DFT results

Task: estimate the r2SCAN on r2SCAN+rVV10 geometries result for a C atom (bonded to O and Co, and to O of the surface) of intact adsorbed dicobalt hexacarbonyl tert-butylacetylene on bare monoclinic HfO2(-111) (coverage 0.76 per nm²) (remark: at best metastable, as a reacted form is lower; less sure, as electrons probably drifted into a level that the hole pulls down).
Answer: net Bader charge of the core-ionized carbon atom, core-hole charge included 0.47 e and number of electrons gained by the adsorbate on core-hole formation from Bader analysis, which overestimates the charge transfer 0.70

Task: estimate the rev-vdW-DF2 result for ZrSi2(s) formation via ZrI4(g) + 4 SiH2I2(g) → ZrSi2(s) + 2 SiI2(g) + 8 HI(g) (remark: this method missed its lab check, putting depositions too far uphill).
Answer: ΔE_elec of reaction 7.80 eV, Gibbs free energy of reaction at 200 °C and 1 bar partial pressure of each gas 4.35 eV, Gibbs free energy of reaction at 300 °C and 1 bar partial pressure of each gas 3.72 eV and Gibbs free energy of reaction at 400 °C and 1 bar partial pressure of each gas 3.09 eV